Calculated properties

When water attack facilitated by NH3(aq) on the SiN_x model cluster Si(NH2)(OH)2-NHSiH3 with rupture of the Si–N bond (3 additional explicit H₂O, etchant at 1 mol L⁻¹, associative reaction path) is calculated with LC-ωPBE-D3(BJ)/SMD//B3LYP-D4 (remark: this method missed its lab check), the ΔG(TS4) vs. separated reactants (H transfer, 25 °C) is 29.8 kJ mol⁻¹, the ΔG_IM4 relative to the sum of the isolated reactants (adduct, T = 25 °C) is 18.1 kJ mol⁻¹ and the G_rel of the product complex (25 °C, reference: infinitely separated reactants) is -4.2 kJ mol⁻¹.

We ran r2SCAN+rVV10 on the reaction O-Y(MeCp)2* + O3 → O-Y(MeCp)(MeCpO3)* (oxidant's insertion; following O-H* + Y(MeCp)3 → O-Y(MeCp)2* + MeCpH; the grafted Y is bonded to one O and one OH of the surface) on α-cristobalite SiO2(101) with 4.9 Q3 silanols (single Si-OH) per nm² (A = 1.63 nm² per surface cell) (remark: not checked against measurements; an electron probably moves on adsorption; its electronic state is in doubt; the surface has already gained unpaired spins) and found that its pre-reaction adsorption energy, negative when bound is -0.84 eV.

We ran ωB97X-D3(BJ) on the reactant complex (RC) of the protolysis Ti(NH2)F3(g) + NH3(g) → Ti(NH2)2F2(g) + HF(g) (spin-zero state) and found that its separation of the hydrogen and fluorine atoms between which the reaction forms a bond is 2.74 Å and its MBO(H–F) for the bond formed during the reaction is 0.00.

We ran r2SCAN on r2SCAN+rVV10 geometries on a surface Al atom (bonded to 7 Al, and to Cl and Ti of the adsorbate; 0.2 Å above the adsorbate-free surface's top heavy atom) beside the adsorbed product of the step TiCl4 → TiCl3* + Cl* on uncovered (111) face of aluminum (θ = 0.91 nm⁻²) (remark: the product may have lower forms) and found that its ground-state Bader charge of Al is 0.43 e and its Bader charge on core-ionised Al, counting the hole's positive charge is -0.79 e.

We ran RPBE on a single Pt adatom on Hf(0001) (remark: the same calculation in r2SCAN+rVV10 missed its lab check on metal adatoms; the slab's magnetism may be an artefact) and found that its atomic adsorption energy with respect to the isolated atom (negative means binding) is -6.902 eV.

We ran r2SCAN ΔSCF on a Ca(Ga)-Sn(Ga) pair in alpha-gallium nitride (charge 0, atom: N with 2 Ga at 1.91 Å, 1 Sn at 2.00 Å and 1 Ca at 2.26 Å, 2.0 Å from the defect) (remark: such values missed their lab check) and found that its binding-energy shift of the N 1s photoemission peak from its position in the defect-free material is -0.36 eV, its N 1s initial-state CLS vs. defect-free bulk is -0.40 eV and its final-state contribution to the N 1s core-level shift relative to the perfect crystal is 0.04 eV.

When the reaction OH* + H2S → SH* + H2O (surface group's replacement) on hydroxylated In2O3 (bixbyite) (111), 3.4 bridging OH/nm^2 (A = 1.78 nm² per surface cell) is calculated with RPBE//r2SCAN+rVV10 (remark: not checked against measurements), the pre-reaction adsorption energy, negative when bound is -0.04 eV.

We ran HSE06 on Ta(i) in ZB gallium arsenide (overall spin moment 3 μB when the defect charge is +2, 2 μB when it is +1) (remark: from an extrapolated curve; such barriers missed their lab check, and real ones can be far lower) and found that its classical electron-capture energy barrier from the crossing of the configuration-coordinate curves, initial charge +2 is 0.11 eV.

When the reaction AlH(CH3)2* → Al(CH3)2* + H* on Al/Sc-terminated Al3Sc(111) precovered with 5.2 I per nm² (1.16 nm² cell) is calculated with harmonic transition-state theory on r2SCAN+rVV10//rev-vdW-DF2 (remark: the same calculation in rev-vdW-DF2 missed its lab check on clean surfaces' barriers; the layer rearranges into a higher form than its reference, and a lower one may exist), the base-10 logarithm of the per-site reverse rate constant in s⁻¹ at 300 °C and unit coverages is 9.2.

We ran rev-vdW-DF2 on a 5-atom Bi cluster on hydroxylated α-Al2O3(0001), with 15.3 bridging OH per nm² (lowest-energy isomer identified, without surface reaction) (remark: the same calculation in r2SCAN+rVV10 missed its lab check) and found that its cluster binding energy per atom vs. separated adatoms on the surface (positive = bound) is 1.74 eV, its reaction energy for cluster(N) → cluster(N−1) + isolated adatom, all adsorbed is 1.12 eV, its per-atom atomisation energy of the adsorbed cluster into gas-phase atoms, leaving the clean slab is 2.26 eV and its fragmentation energy, N → 3 + 2 atoms, both fragments adsorbed is 1.67 eV.

When an ordered alloy with W substituting for 1 of 8 Ti atoms in titanium nitride in Fm-3m (neutral Ti7WN8 cell of symmetry Fm-3m) is calculated with RPBE, the average lattice parameter a referred to the host unit cell is 4.282 Å.

We ran RPBE//rev-vdW-DF2 on HCO adsorbed on Ir(111) precovered with 1.9 (EtCp) per nm² (1.61 nm² cell) (remark: the same calculation in rev-vdW-DF2 missed its lab check on clean surfaces) and found that its formation energy taking CH4(g), H2O(g) and H2(g) as reference states is 1.97 eV.

We ran HSE06 ΔSCF on r2SCAN+rVV10 geometries on a Ti atom (bonded to 4 Cl, and to O of the surface) of intact adsorbed TiCl4 on F-terminated monoclinic HfO2(001) (7.6 bridging F/nm²) (θ = 0.95 nm⁻²) (remark: its lab check passed, but had no case like this; one of several forms of this termination; the surface is metastable, as it has a lower form; its calibration, in a metal, may not carry over; less sure, as electrons probably drifted into a level that the hole pulls down; less sure for a transition metal in a compound) and found that its Ti 2p3/2 BE (vs. E_vac of the adsorbate-free surface, one-point calibration to experiment) is 464.13 eV.

We ran optB88-vdW//rev-vdW-DF2 on the CH2CCN* → CH2CC* + N* step on the (101) face of Al/Cu-terminated θ-CuAl2 (remark: the same calculation in rev-vdW-DF2 missed its lab check) and found that its intrinsic activation energy of the surface step, from the adsorbed reactant is 0.68 eV.

We ran r2SCAN on an In atom (bonded to 5 O; 3.44 Å from the defect) at an O vacancy (charge +2; the missing O was bonded to 3 In; nearest metals In at 2.5 Å, In at 2.6 Å, In at 2.9 Å, Ga at 3.1 Å and In at 3.2 Å) in amorphous In-Ga oxide (In:Ga = 3:1) (remark: such values missed their lab check, which had only other elements; a learned potential made the glass; includes a lasting rearrangement of the glass) and found that its nuclear quadrupole interaction constant C_Q(¹¹⁵In) is -315 MHz and its ηQ is 0.32.

When SiHCl3* on CoSi2(111) (Si-terminated) with 5.4 Co per nm² pre-adsorbed (in-plane cell area 1.12 nm²) is calculated with r2SCAN+rVV10//rev-vdW-DF2 (remark: the same calculation in rev-vdW-DF2 missed its lab check on clean surfaces; may include the slab's own magnetism; it may split as it lands), the surface binding energy of the adsorbate, Eb (negative if bound) is -0.95 eV.